Crystal; Space group; Case; Theory; Remark; Result
vacuum-separated HfO₂ (-111) slab containing 6 cation layers and constructed from the monoclinic structure (space group P21/c); -; with 2 H2O taken up on each face, doped with 2 N for O and 1 O vacancy per 44 Å² cell, dopants in the outermost cation layer; LDA on r²SCAN+rVV10 geometries; "not checked against measurements; sensitive to the arrangement of H"; ΔE_vac(doped) − ΔE_vac(undoped) with ΔE_vac taken as dopant-side face minus far face -0.79 eV
pristine surface of amorphous Al₂O₃; -; "C atom (in C4H12NSi; bonded to 3 H and N; one of 2 alike) of reacted SiMe3(NMe2) (split into C4H12NSi (on Al and O) and CH3 (on Al)), coverage 0.90 per nm²"; HSE06 ΔSCF on r²SCAN+rVV10 geometries; "its lab check passed, but had no case like this; one small patch, and a learned potential made the glass; other products may be lower"; BE(C 1s) relative to E_vac of the surface prior to adsorption (single-line experimental calibration) 291.76 eV
gaseous IrOCl3; -; -; ωB97X-D3(BJ); -; dipole moment μ 0.67 D
α-quartz SiO2(10-10) with 7.6 vicinal silanols per nm²; -; "etch step (*O)SiF3 + HF(g) → *OH + SiF4(g) (HF breaking the last Si-O back bond, with a neighbouring group of the surface as the proton's relay; once the site has reacted with 2 HF), 1.31 nm² cell"; rev-vdW-DF2//r²SCAN+rVV10; "r2SCAN+rVV10 missed its lab check on barriers; a higher saddle may lie on the way; other bonds change too; the saddle covers only a later part of the step; the saddle covers only part of the step"; reverse activation energy relative to the adsorbed products 0.40 eV
amorphous mixed oxide of indium, gallium and zinc in the atomic proportions 3:1:1; -; "Ga atom (neighbours O at 1.83, 1.84, 1.92 and 2.01 Å; H at 1.79 Å; nearest metal Ga at 2.99 Å; 1.79 Å from the defect) at an O vacancy with one H 2.1 Å away (charge -1; as H on metal; the missing O was bonded to 1 In and 3 Zn; the metals nearest to the vacant site are Zn at 1.6 Å, Zn at 1.9 Å, In at 2.0 Å, Zn at 2.7 Å and Zn at 3.3 Å)"; LAK on r²SCAN geometries; "such values missed their lab check; a learned potential made the glass; it may ionize in a larger cell; metals trap two of the electrons, and in HSE06 such forms are almost never as stable as charge +1"; "quadrupole interaction constant C_Q of the ⁷¹Ga nucleus -25.4 MHz; electric-field-gradient (EFG) asymmetry η 0.09"
C occupying one Si site near the interface between (1-100)-oriented 4H-SiC and its SiO₂ overlayer; -; 1.3 Å into the 4H-SiC from interface 2, at a site bonded to 3 C + 1 O; TASK; "one site in one model; a metastable level in HSE06; the same calculation in HSE06 missed its lab check"; -1/-2 trap level above the valence band edge of 4H-SiC 2.81 eV
amorphous In-Ga-Zn oxide (In:Ga:Zn = 1:3:6); -; Zn atom (bonded to 4 O at 2.00 to 2.11 Å), defect-free, quenched sample 5; LAK on r²SCAN geometries; "such values missed their lab check; a learned potential made the glass"; ⁶⁷Zn C_Q 25.6 MHz
amorphous InGaZnO4 with 6.9 OH per nm²; -; band of the O-H stretch of weakly hydrogen-bonded OH bonded to Ga (one mode per cell) at the reacting site before the step O-H* + O-AlMe2* → (O)2AlMe* + CH4 (earlier: AlMe3 monomer binds at O-H and loses Me as CH4), 1.2 nm² cell; PBEsol; "not checked against measurements; one small patch, and a learned potential made the glass"; absolute IR intensity A per cell (E-field perpendicular to the surface) 27 km/mol
reaction Ni(Me-amd)2* → Ni(CH3NC(CH3)NCH2)(Me-amd)* + H* on Al/Ni-terminated NiAl(110) precovered with 5.5 C2H5 per nm²; -; 1.64 nm² cell, Me-amd: N,N'-dimethylacetamidinate; r²SCAN+rVV10//rev-vdW-DF2; "the same calculation in rev-vdW-DF2 missed its lab check on clean surfaces' barriers; the layer rearranges into a lower form than its reference; the barrier may be far too high, as the path may not begin at the reactant's lowest pose; counts from the reactant's rearranged layer; the top may be too high, as its layer is in a higher form than the reactant's; the search may have missed a lower arrangement of the layer; getting through the layer probably has a higher barrier"; forward activation barrier from the adsorbed reactant 1.51 eV
diamond (C); -; Sn at a substitutional site adjacent to a vacancy (SnC–VC), net spin 2 μB at charge 0 and 1 μB at charge -1; HSE06; such values missed their lab check; "emission bandwidth at 0 K for electron capture by a center of charge 0 0.15 eV; emission linewidth at 0 K for hole capture by the -1 charge state 0.15 eV"
cubic Ta; Im-3m; Os diffusion via vacancies, on Ta's site, paired with a vacancy of Ta; r2SCAN; this method missed its lab check on differences between solutes; "diffusion activation energy at the equilibrium vacancy concentration 5.20 eV; activation energy for diffusion with a frozen-in vacancy concentration 2.03 eV"
tetragonal Al₃Hf; I4/mmm; free-standing 0.97 nm diameter [110] nanowire, D022 structure, 24 atoms per repeat, as Al18Hf6, 300 K, current along the wire; RPBE on rescaled r²SCAN geometries; not checked against measurements; "ballistic conductance G with a rigid -0.2 eV shift of the Fermi level 2.74 G₀; ballistic conductance G with a rigid -0.1 eV shift of the Fermi level 4.13 G₀; ballistic conductance G with a rigid +0.1 eV shift of the Fermi level 4.90 G₀; ballistic conductance G with a rigid +0.2 eV shift of the Fermi level 3.93 G₀"
beta-Ga₂O₃; -; Hf at the Ga position adjacent to Li at the Ga position (HfGa–LiGa), charge 0, spin 1/2, on the Ga site with 6 O at a mean 2.00 Å and the Ga site with 6 O at a mean 2.00 Å, about C1 symmetry, nucleus: Ga with 4 O at 1.80 to 1.88 Å, 3.3 Å from the atom with the most spin; PBEsol on HSE06 geometries; -; "⁶⁹Ga nuclear quadrupole coupling eQV_zz/h 19.1 MHz; spin density integrated over the atom's Voronoi cell -0.002 electrons"
surface formed when 15.6 F atoms per nm² are added to clean Ge(100) with p(2×2) dimer buckling; -; recoil ejection of GeF3 from the surface, kick along the outward normal to the group GeF3 as a whole, which has 1 Ge-Ge bond to the surface and whose Ge lies 1.12 Å below the highest atom, 1.28 nm² cell at 0 K; r²SCAN molecular dynamics; not checked against measurements; "estimated outward kinetic energy E_k retained by GeF₃ after ejection by a recoil of 3.807 eV 0.20 eV; estimated outward kinetic energy E_k retained by GeF₃ after ejection by a recoil of 4.287 eV 0.76 eV"
fluorinated ZnO(10-10) surface of wurtzite, 11.9 F per nm²; -; "surface Zn atom (bonded to 2 O and 2 F, and to O of the adsorbate; 1.0 Å below the adsorbate-free surface's top heavy atom) beside intact adsorbed RuO4, coverage 0.75 per nm²"; r²SCAN on r²SCAN+rVV10 geometries; the surface is metastable, as it has a lower form; "ground-state partial charge on Zn from Bader analysis 1.42 e; final-state Bader charge of Zn, including the core-hole charge 2.02 e"
hydroxylated SnO₂(110) surface of rutile carrying 4.7 terminal plus 4.7 bridging OH per nm²; -; "O atom (in C2H6GaO; bonded to H and Ga; accepting an H bond from O, donating an H bond to O) of the adsorbed product of the step O-GaEt2* + H2O → O-GaEt(OH)* + C2H6 (earlier: GaEt3 binds at O-H and loses Et as C2H6), coverage 0.78 per nm²"; r²SCAN ΔSCF on r²SCAN+rVV10 geometries; "its lab check passed, but had no case like this; the product may have lower forms"; "BE(O 1s) relative to E_vac of the surface prior to adsorption (single-line experimental calibration) 536.50 eV; O 1s BE shift from the substrate signal 0.50 eV; initial-state contribution to the O 1s core-level shift relative to the substrate peak -0.68 eV; final-state term of ΔE_B(O 1s) relative to the substrate peak 1.18 eV"
reaction Al(CH3CH(CH2)CH3)(iPr-amd)* → Al(CH3CH(CH2)CH3)* + iPr-amd* on Al-terminated Ni2Al3(10-11); -; iPr-amd: N,N'-diisopropylacetamidinate; harmonic transition-state theory on RPBE//rev-vdW-DF2; -; "log10 k_fwd (s⁻¹) at 200 °C 6.3; log10 k_fwd (s⁻¹) at 300 °C 7.8; log10 k_fwd (s⁻¹) at 400 °C 8.7; log10 of the site-normalized backward rate constant in s⁻¹ at unit coverages, 300 °C -1.2"
ZrO₂ (polar orthorhombic Pca2₁) doped with Lu on 6.25% of the cation sublattice and charge-balanced by vacancies on 1.56% of O sites; -; (111) film at +2% biaxial strain, one quasi-random Zr30Lu2O63 cell, uniform polarization reversal through the tetragonal structure; PBEsol; "not checked against measurements; the tetragonal structure is distorted"; "switching barrier E_b 21.7 meV per formula unit; relative energy of the reversed state (initial state = 0, dopants not redistributed) 7.4 meV per formula unit; switched charge density along c divided by two (P_s) 43.8 μC cm⁻²"
(11-21)/[1-100] symmetric tilt GB in hcp Ti; -; pulled along its normal at 0 K with the lateral lattice held, 36-site bicrystal 5.1 Å across at its narrowest with boundaries 13 Å apart, 520 eV cutoff, strain counted from the clean bicrystal's length, tension positive; PBEsol; "a lower structure of the boundary may exist; the cell's two boundaries interact; a rearranged structure's, as it has already given way in part"; "σ_n at ε = 27% 17.5 GPa; σ_n at ε = 30% 18.4 GPa; σ_n at ε = 33% 18.9 GPa; σ_n at ε = 33.75% 18.8 GPa"
amorphous In-Ga-Zn oxide (In:Ga:Zn = 3:1:2); -; "O atom (neighbours Zn at 1.98 Å (which has 4 O), Zn at 2.04 Å (4 O), In at 2.18 Å (5 O), In at 2.26 Å (5 O); 2.41 Å from the defect) at an O vacancy (charge +2; the missing O was bonded to 2 In and 1 Zn; nearest metals Zn at 2.2 Å, In at 2.6 Å, In at 2.6 Å, Zn at 2.9 Å and In at 3.1 Å), 1 eV broadening, energy scale calibrated to ZnO's measured peak"; LAK with a full core hole on r²SCAN geometries; "such values missed their lab check; a learned potential made the glass"; "rising-edge energy at 0.25 Mb in the O K-edge absorption spectrum 531.85 eV; O K-edge XAS centroid (528–548 eV) 538.14 eV; energy position of peak 1 of 2 in the O K-edge X-ray absorption near-edge structure 534.7 eV; energy of the 2nd of 2 maxima in the oxygen K-edge X-ray absorption spectrum 546.9 eV"
Hf₀.₅Zr₀.₅O₂ (polar orthorhombic Pca2₁) doped with Sr on 6.25% of the cation sublattice and charge-balanced by vacancies on 3.12% of O sites; -; (111) film at 0% biaxial strain, one quasi-random Hf15Zr15Sr2O62 cell, uniform polarization reversal through the tetragonal structure; r²SCAN+rVV10; "not checked against measurements; the tetragonal structure is distorted; the reversed state isn't stable"; energy barrier to the tetragonal phase 36.2 meV per formula unit
Rh; Fm-3m; H-N pair (interstitial H and interstitial N), 108-site supercell; r2SCAN; not checked against measurements; binding energy (most stable structure identified, positive for attraction and negative for repulsion) -0.016 eV
amorphous mixed oxide of indium, gallium and zinc in the atomic proportions 3:2:1; -; "In atom (bonded to 6 O; 2.25 Å from the defect) at an O vacancy (charge +2; the missing O was bonded to 2 In, 1 Ga and 1 Zn; nearest metals In at 2.3 Å, In at 2.3 Å, Ga at 2.3 Å, Zn at 2.4 Å and Ga at 3.6 Å)"; r2SCAN; "such values missed their lab check, which had only other elements; a learned potential made the glass; includes a lasting rearrangement of the glass"; "C_Q (e²qQ/h) of ¹¹⁵In 112 MHz; electric-field-gradient (EFG) asymmetry η 0.79"
cubic OsAl; Pm-3m; interstitial Br (Brᵢ) diffusion, under 1 bar of Br2, as if the solution stayed dilute and no compound formed; RPBE + harmonic transition-state theory on rescaled r²SCAN geometries and vibrations; "not checked against measurements; the small cell strains the interstitial, raising its energy; the small cell strains the saddle, raising its energy"; "base-10 logarithm of the permeability in atoms per meter per second at 100 °C -105.9; base-10 logarithm of the permeability in atoms per meter per second at 400 °C -51.0; base-10 logarithm of the permeability in atoms per meter per second at 800 °C -25.4"
Re transport along the Σ9 (114)[1-10] symmetric tilt GB in bcc Mo; -; -; r2SCAN; this method missed its lab check; "Q along [1-10] (formation + migration) 2.65 eV; Q along [22-1] (formation + migration) 2.84 eV; activation energy in the easiest direction minus the bulk value -1.92 eV; lowest grain-boundary diffusion activation energy relative to bulk, including the segregation energy -2.47 eV"
Rh interstitial in a-TiO₂; -; charge +2, Fermi level at mid-gap, mean over cells' lowest sites; r2SCAN; "not checked against measurements; a learned potential made the glass"; "solution energy with bulk rhodium as the reference state -0.03 eV; insertion energy relative to an isolated Rh atom -5.44 eV"
the reaction Si3H8* → SiH3SiH2* + SiH3* on Si-terminated Mo3Si(110) precovered with 14.8 F per nm²; -; 1.35 nm² cell; harmonic transition-state theory on r²SCAN+rVV10//rev-vdW-DF2; "the same calculation in rev-vdW-DF2 missed its lab check on clean surfaces' barriers; the surface itself rearranges; the layer rearranges into a higher form than its reference, and a lower one may exist; the layer rearranges into a lower form than its reference; the layer has a lower arrangement that the search missed; counts from the reactant's rearranged layer; the top may be too high, as its layer is in a higher form than the reactant's; may include a further rebuilding of the surface; the barrier may be too low, as DFT didn't follow the whole path; an earlier saddle may be higher"; log10 of the site-normalized backward rate constant in s⁻¹ at unit coverages, 300 °C -15.8
reaction Al(N(CH3)2)(CH3)* → Al(N(CH3)2)* + CH3* on Al-terminated D023-ZrAl3(110); -; -; harmonic transition-state theory on rev-vdW-DF2; this method missed its lab check on barriers; "log10 k_fwd (s⁻¹) at 200 °C 4.2; log10 k_fwd (s⁻¹) at 300 °C 5.6; log10 k_fwd (s⁻¹) at 400 °C 6.6; log10 of the site-normalized backward rate constant in s⁻¹ at unit coverages, 300 °C 11.4"
Mo interstitial in a-Sc₂O₃; -; charge 0, mean over cells' lowest sites; r2SCAN; a learned potential made the glass; "Bader charge of Mo 0.66 e; total spin moment of the cell 2 μ_B"
threefold-coordinated Si atom bonded to two Si and one O, close to the HfSiO₄/Si(001) interface; -; 0.7 Å into the Si from interface 1, the upper (001) face of Si against HfSiO4, total charge 0, reaction: among the atoms of Si• + HCl, a step that breaks O-Hf and O-H and forms Si-H and Si-Cl; LC-ωPBE; "one path at one site in one model; a more direct path may be much lower; not checked against measurements"; reverse barrier 1.52 eV
Nb; Im-3m; He migration by the interstitial mechanism, path: the lowest for long-range travel; PBEsol; "an unconfirmed saddle; this method missed its lab check"; migration volume (positive if pressure raises the barrier) 0.4 Å³
Re; P63/mmc; Fe on Re's site at the I2 stacking fault on (0001); r2SCAN; this method missed its lab check; Δγ per 1% of sites (dilute random solution estimate) -5.5 mJ/m²